DFT results

1. β-Si₃N₄(0001) (6.0 NH₂/nm², 6.0 NH/nm²), C atom (in a molecule with no bond to the surface; bonded to 2 H, C and Si) of intact adsorbed Si(nPr)(OMe)3, coverage 0.67 per nm²: r2SCAN ΔSCF on r2SCAN+rVV10 geometries (remark: its lab check passed, but had no case like this) EB(C 1s) (adsorbate-free surface E_vac = 0, calibrated to one experimental line) 288.99 eV
2. hydroxylated anatase TiO₂(001) at a terminal OH coverage of 4.7 nm⁻², C atom (in C9H21O3Ti; bonded to H, O and 2 C; one of 3 alike) of the adsorbed product of the step O-H* + Ti(OiPr)4 → O-Ti(OiPr)3* + iPrOH, coverage 0.78 per nm²: PBEsol ΔSCF on r2SCAN+rVV10 geometries (remark: not checked against measurements; the real surface's full reconstruction is left out; the product may have lower forms) core-level C 1s binding-energy shift (relative to C bonded to H, O and 2 C in gaseous Ti(OiPr)4) -0.48 eV
3. 4H-CSi, pair made of a substitutional Be impurity at the Si site and a substitutional B impurity at the Si site, 4H polytype, charge -1, on the Si site with 4 C at 1.89 to 1.90 Å, atom: Be with 3 C at 1.80 Å, part of the defect: r2SCAN ΔSCF (remark: such values missed their lab check, which had only other elements) ΔEB(Be 1s) relative to Be_Si (q = -2) 1.03 eV
4. (0001) face of low quartz (α-SiO₂), terminated by geminal silanols at 9.7 per nm², N atom (in C11H25HfN3; bonded to 2 C and Hf) of reacted HfCp(NMe2)3 (turned into C11H25HfN3 (with H2 from the slab, on O)), coverage 0.70 per nm²: PBEsol ΔSCF on r2SCAN+rVV10 geometries (remark: not checked against measurements; other products may be lower) core-level N 1s binding-energy shift relative to N bonded to 2 C and Hf in gaseous HfCp(NMe2)3, a mean over 3 such atoms 1.03 eV
5. a-In–Ga–Zn–O with cation ratio In:Ga:Zn = 1:3:2, O atom (bonded to 1 In, 1 Ga and 1 Zn at 1.83 to 2.17 Å), defect-free, quenched sample 6: HSE06 on r2SCAN geometries (remark: such values missed their lab check; a learned potential made the glass) ¹⁷O C_Q 5.60 MHz
6. B4 OZn, pair made of an O-site vacancy and a substitutional Na impurity at the Zn site, net spin 0 μB at charge +1 and 1 μB at charge 0: HISS (remark: one charge is never the lowest (negative U); from an extrapolated curve; such barriers missed their lab check, and real ones can be far lower) classical thermal barrier for electron capture from the 1D configuration-coordinate model, starting charge state +1 0.12 eV, Marcus barrier for electron capture in charge state +1 0.13 eV, Marcus activation energy for hole capture by the defect in charge state 0 0.60 eV
7. O_i near the a-Al₂O₃/a-InGaZn₄O₇ interface, 6.7 Å into the amorphous InGaZn4O7 from interface 1, bonded to 2 O at charge +2, bonded to 1 Ga + 1 In + 2 Zn at charge -2: HSE06 (remark: one site in one model) net spin magnetic moment in charge state -2 0.00 μ_B, length of the shortest bond formed by the O atom, with Ga, charge state -2 1.915 Å, IAO charge on the oxygen atom (q = -2) -1.04 e
8. perovskite CaTiO₃/CaZrO₃ (111) superlattice, 3 and 1 cation planes in turn, stress-free, space group P21/c, pseudocubic axes a ≤ b ≤ c: LDA (remark: the same calculation in PBEsol on the r2SCAN+rVV10 structure missed its lab check) ε∞,aa 5.81, ε∞ (E ∥ b) 5.83, optical dielectric constant along the c axis 5.83
9. NbSi₂ (No. 180), Tiᵢ migration: r2SCAN net atomic charge of Ti from Bader analysis, lowest-energy state 0.96 e, μ(Ti) in the lowest-energy state 0 μ_B, relaxation volume in the lowest-energy state 20.2 Å3, nearest titanium-silicon separation in the lowest-energy state 2.33 Å, nearest titanium-niobium separation in the lowest-energy state 2.55 Å
10. HfO₄Zr (No. 7), pair made of a substitutional W impurity at the Hf site and a substitutional Si impurity at the Hf site, polar orthorhombic phase, Hf and Zr in alternate (001) planes, charge -1, spin 3/2, about C1 symmetry, nucleus: Zr with 7 O at 2.06 to 2.30 Å, 3.34 Å from the atom with the most spin: HSE06 (remark: hardly checked against measurements for such a metal; the isotropic part is numerically unsure by about 3 MHz; the isotropic part lacks core polarization) a_iso(⁹¹Zr) -6.31 MHz
11. amorphous HfO₂ surface at a coverage of 6.7 OH per nm², surface Hf atom (bonded to 6 O, and to N of the adsorbate; 3.2 Å below the adsorbate-free surface's top heavy atom) beside intact adsorbed SiH2(NMe2)2, coverage 0.84 per nm²: r2SCAN ΔSCF on r2SCAN+rVV10 geometries (remark: its lab check passed, but had no case like this; one small patch, and a learned potential made the glass; less sure for a transition metal in a compound) Hf 4f7/2 binding energy shift relative to the substrate peak 0.29 eV, initial-state contribution to the Hf 4f7/2 core-level shift relative to the substrate peak 0.27 eV, relaxation contribution to the Hf 4f7/2 chemical shift with respect to the substrate peak 0.02 eV
12. amorphous SiO2 with one OH group to six Si (modelled as Si36O75H6), one Cl2 molecule, at one cell's bottleneck, in a ring of 11 Si and 11 O atoms, centred 2.07 Å from the nearest atom of the undisturbed glass, closest contact Cl to O 2.68 Å: transition-state theory on r2SCAN+rVV10 (remark: not checked against measurements; the glass is a bond-switching model; may hold only below about 10^3 Pa; counted from a lower form of the glass; a lower path may be missing; uncertain by an order of magnitude or more; a real film may be far more permeable) log₁₀ gas permeability in mol·m/(m²·s·Pa), that cell, dilute limit, 25 °C -50.4
13. O-deficient site (V_O) with added H close to the a-La₂O₃/a-SiO₂ interface, 0.3 Å into the amorphous SiO2 from interface 1: TASK (remark: one site in one model; a metastable level in HSE06; includes a wider rearrangement of the stack; its depth differs with its charge; the same calculation in HSE06 missed its lab check) (0/-1) charge transition level above the VBM of amorphous La₂O₃ 3.55 eV
14. melt-quenched amorphous InGaZnO₄ (quench rate 270 K/ps), Ga atom (bonded to 4 O; 2.88 Å from the defect) at interstitial H (charge -1; as a hydroxyl; nearest metals In at 2.4 Å, In at 2.6 Å, Zn at 2.6 Å, Zn at 2.8 Å and Ga at 2.9 Å): HSE06 on r2SCAN geometries (remark: such values missed their lab check; a learned potential made the glass; it may ionize in a larger cell; metals trap two of the electrons, and in HSE06 such forms are almost never as stable as charge +1; includes a lasting rearrangement of the glass) C_Q(⁷¹Ga) 17.1 MHz
15. alpha-Al2O3 (R-3c), Hf on Al's site next to a vacancy of O, charge -1, spin 1, about C1 symmetry: HSE06 (remark: the ground state is unsure) total spin population on the Al atoms 0.52 electrons, total spin population on the Hf atoms 0.97 electrons, total spin population on the O atoms 0.51 electrons
16. amorphous Hf₀.₅Zr₀.₅O₂/amorphous SiO₂ heterostructure, Si atom (bonded to 4 O at 1.57 to 1.73 Å; 2.1 Å from the defect's centre; 1.6 Å into the amorphous SiO2 from the interface) at an O vacancy (charge +2; 3.1 Å into the amorphous SiO2 from the interface) in a stack: PBEsol ΔSCF on HSE06 geometries (remark: atoms' shifts narrowly missed their lab check; one small model of the interface; includes a wider rearrangement of the stack; the frozen core made Si's shifts 12% too large in test molecules) core-level shift (CLS) of Si 2p from its mean binding energy inside the pristine (defect-free) amorphous SiO₂ 0.63 eV, Si 2p initial-state shift with respect to the average binding energy in the interior of the amorphous SiO₂ without the defect 0.88 eV, final-state term in ΔEB(Si 2p), taking the interior mean of the defect-free amorphous SiO₂ as zero -0.25 eV
17. TaN(001)/amorphous Al₂O₃/TaN(001) with an excess of 4.8 O atoms nm⁻², O atom (bonded to 2 Al at 1.72 to 1.74 Å and 1 La at 2.36 Å; bonded to the added La; 2.8 Å into the amorphous Al2O3 from the electrode's outer plane) at La on Ta's site (0.8 Å outside the electrode's outer plane) in a stack: r2SCAN (remark: one small model of the interface; the stack has a lower, rebuilt form; includes a wider rearrangement of the stack; atoms move off their sites) topological (Bader) charge of O in the ground state -1.64 e, on-site electron population difference, core-hole state minus ground state, in bands within ~1 eV of EF 0.00
18. rutile GeO2 (P42/mnm), Al on Ge's site next to F on O's site, charge 0: r2SCAN O Bader charge (one atom, 1.9 Å from the defect center) -1.38 e, O Bader charge averaged over 2 atoms located 2.1 Å from the center of the defect -1.37 e, O Bader charge (one atom, 2.2 Å from the defect center) -1.39 e, Ge Bader charge (one atom, 2.3 Å from the defect center) 2.59 e, O Bader charge (one atom, 2.8 Å from the defect center) -1.40 e, Ge Bader charge (one atom, 2.8 Å from the defect center) 2.58 e
19. amorphous ZrO₂/amorphous SiO₂ heterostructure, Zr atom (bonded to 7 O at 2.00 to 2.57 Å; 4.2 Å from the defect's centre; 2.9 Å into the amorphous ZrO2 from the interface) at interstitial H (charge -1; 3.1 Å into the amorphous ZrO2 from the interface) in a stack: PBEsol ΔSCF on HSE06 geometries (remark: atoms' shifts narrowly missed their lab check; one small model of the interface) core-level shift (CLS) of Zr 3d from its mean binding energy inside the pristine (defect-free) amorphous ZrO₂ -0.29 eV, Zr 3d initial-state shift with respect to the average binding energy in the interior of the amorphous ZrO₂ without the defect -0.34 eV, final-state term in ΔEB(Zr 3d), taking the interior mean of the defect-free amorphous ZrO₂ as zero 0.05 eV
20. individual F atom on the (111) surface of Au: RPBE (remark: the same calculation in r2SCAN+rVV10 missed its lab check on barriers) surface migration energy by the hopping mechanism, easiest direction 0.082 eV
21. Ge(111) with every top Ge atom bearing a single H, etch step I(g) → I (on the site's own Ge), with none of the surface's bonds parted (the first reaction of I• near the Ge-Ge back bond of (*Ge)3GeI), 1.25 nm² cell: r2SCAN+rVV10 (remark: this method missed its lab check on barriers; a barrierless path may exist; a lower path may exist; another bond may react more easily; its electronic state is in doubt; semilocal DFT tends to lower or remove radicals' barriers; the product is barely a minimum; the saddle may be that of another motion) reverse activation energy 0.00 eV
22. antipolar o-ZrO₂ (Pbca) with 12.5% Gd cation substitution compensated by 3.12% vacancies on the O sublattice, clamped to the polar phase's (111) plane at +2% biaxial strain, in its own lowest orientation, one quasi-random Zr28Gd4O62 cell: r2SCAN (remark: not checked against measurements; the polar phase is strongly distorted; a more distorted form of the stress-free polar phase is lower) total energy relative to the ferroelectric orthorhombic (Pca2_1) film -18.2 meV per formula unit
23. otherwise hydrogen-saturated 2×1 silicon (001) surface, band of the symmetric Si-H stretch of SiH3 bonded to Si (one mode per cell) at the reacting site after the step SiH3Cl(g) → SiH3* + Cl* (at the two atoms of one dimer (bare Si and bare Si)), 2.4 nm² cell: r2SCAN+rVV10 (remark: the product may have lower forms) mean internuclear distance r of the bonds taking part in the stretch 1.486 Å, k∥ (Cartesian, interatomic, along the bond) 16.6 eV/Å²
24. reaction Ti(N(CH3)2)2Cl2* → Ti(N(CH3)2)2Cl* + Cl* on Si/Ti-terminated Ti5Si3(0001): RPBE//rev-vdW-DF2 (remark: this method puts whole depositions too far uphill; the program warned about an electronic state) reaction energy with each species adsorbed separately -1.27 eV